With r2SCAN ΔSCF on r2SCAN+rVV10 geometries, we obtain for a C atom (in C6H18N3O3Zr; bonded to 3 H and N; one of 5 alike) of the adsorbed product of the step O-Zr(NMe2)3* + O3 → O-Zr(NMe2)2(NMeCH2-OOOH)* (earlier: Zr(NMe2)4 binds at O-H and loses NMe2 as HNMe2) on (101)-oriented α-cristobalite SiO$_{2}$ with a single-silanol surface concentration of 4.9 × 10¹⁴ cm⁻² (coverage 0.61 × 10¹⁴ cm⁻²) (remark: its lab check passed, but had no case like this; the product may have lower forms) a core-level C 1s binding energy (from the vacuum level of the adsorbate-free surface, calibrated to one measured line) of 290.87 eV. Calculations on the ligand transfer Cl* + H(Me2amd) → Me2amd* + HCl (Me2amd = N,N'-dimethylacetamidinate), which hands Me2amd to a top Hf atom (originally bonded to 4 O and 3 Cl) on surface-chlorinated monoclinic HfO$_{2}$($\bar{1}$11) (Cl coverage: 9.2 atoms/nm²) (1.31 nm² supercell) with RPBE//r2SCAN+rVV10 (remark: not checked against measurements; a far lower form of the product probably exists; a surface atom is also pulled from its site; includes the strain of a crowded layer) yield a reaction energy (from the separated reactants to the adsorbed products, before desorption) of 2.10 eV.